Calculated properties

- α-cristobalite SiO2(101) with 4.9 single silanols per nm², reaction O-Al(OH)(OiPr)* + H2O → O-Al(OH)2* + iPrOH (co-reactant's ligand exchange; following O-H* + AlMe2(OiPr) → O-AlMe(OiPr)* + CH4 and then O-AlMe(OiPr)* + H2O → O-Al(OH)(OiPr)* + CH4; the grafted Al is bonded to one O and one OH of the surface), 1.63 nm² cell: HSE06-D3(BJ)//r²SCAN+rVV10 with a CCSD(T) cluster correction (remark: r2SCAN+rVV10 missed its lab check on barriers) E_act (adsorbed reactants → TS) 0.42 eV, energy of the activated complex with the isolated reactants taken as zero -0.46 eV, reverse barrier from the adsorbed products 0.23 eV, overall barrier for reaction and desorption, taken as the largest uphill energy difference from any earlier to any later state 1.08 eV